Calculations on VPd2Ag (I4/mmm) (same cell size and shape as VPd2Cu) with GGA-PBEsol yield a density of states within about 0.4 eV of the Fermi energy of 0.747 states/eV per atom, a highest Gamma-point phonon wavenumber of the calculated cell of 291.2 cm^-1 and a largest local magnetic moment (spin contribution) of 1.200 Bohr magnetons.

Calculations on ordered Zr0.5Ti0.5CoSi (Imma) with r²SCAN yield a density of states within about 0.4 eV of the Fermi energy of 0.639 states/eV per atom, a highest Gamma-point phonon wavenumber of the calculated cell of 436.0 cm^-1 and an excess enthalpy over a mechanical mixture of P4/nmm ZrCoSi and P4/nmm TiCoSi of 24.63 meV/atom.